Calculated properties

| Formula | Space group | Case | Functional | Result |
|---|---|---|---|---|
| tetragonal Al2SbBi(110) surface | #122 | thickness t = 8.8 Å | r2SCAN+rVV10 | valence band maximum below the vacuum level 4.82 eV |
| tetragonal TiPd6In | #123 | Nb substituting for Ti (Nb(Ti)), substituted fraction x = 1/4 | r2SCAN+rVV10 | substitution energy E_sub 0.57 eV |